With r2SCAN+rVV10, we obtain for a 5-atom Pt cluster on the bare m-HfO<sub>2</sub>(-111) surface (lowest in energy among the heaped or upright isomers) a min. d(Pt–Pt), intracluster of 2.50 Å, a shortest bond length to surface O of 2.01 Å, a total Bader charge of the cluster of -0.26 e, a net spin magnetisation of the cluster by Hirshfeld partitioning of 0.1 μ_B and an adhesion energy relative to the free cluster frozen in its supported geometry (positive = bound) of 7.52 eV.